DFT results

Compound & Symmetry & Method & Result \\
\hline
tetragonal KCaWReO$_{8}$ & I4$_{1}$/a & DFT-r2SCAN & average volume per atom 14.9 A^3/atom \\
monoclinic Rb$_{2}$WO$_{2}$F$_{4}$ & Cm & DFT-r2SCAN & modulus of rigidity 15 GPa; E-modulus 38 GPa \\
hexagonal Sc$_{2}$BeSi$_{3}$ & P6/mmm & DFT-r2SCAN & formation energy from the elements -0.57 eV/atom \\
tetragonal AlSi$_{2}$C$_{4}$P & I$\bar{4}$2m & DFT-HSE06 & theoretical lowest direct bandgap 2.22 eV; ρ 3.25 g/cm3; ΔE vs. competing phases 129 meV/atom \\